PBE gives SrHgHf2O6 (R32) a computed bandgap energy of 1.72 eV.
r2SCAN+U predicts that Na3Cu2Ni3O10 (C2/m) has a ΔHf of -1.07 eV atom⁻¹.